Calculated properties

GFN1-xTB (tight binding) run on Sn2Pb5Se7 [Immm, no. 71], Immm ordering, 48% unlike pairs finished: ΔE relative to the Immm ordered structure (43% unlike pairs) = -1.918 meV/atom